r2SCAN with HSE06 band edges gives interstitial silver in orthorhombic zirconium oxide (space group Pca21) (remark: a lower state may be missing; the carriers may be the host's own; such peaks were too low in GaN) an emission peak if radiative (hole capture at charge -1) of 3.17 eV.